| compound | case | functional | remark | core-level Zn 2p3/2 binding-energy shift (relative to the substrate's own line) [eV] | initial-state part of the Zn 2p3/2 shift (relative to the substrate's own line) [eV] | final-state (screening) part of the Zn 2p3/2 shift (relative to the substrate's own line) [eV] |
|---|---|---|---|---|---|---|
| clean wurtzite ZnO(10$\bar{1}$0) | surface Zn atom (bonded to H and 3 O; 0.1 Å above the adsorbate-free surface's top heavy atom) beside reacted Si2H6 (split into H4Si2 (on O and Zn) and 2 × H (on Zn)), adsorbed at an areal density of 0.75/nm² | r²SCAN ΔSCF on r²SCAN+rVV10 geometries | its lab check passed, but had no case like this; other products may be lower | 0.86 | 0.97 | -0.11 |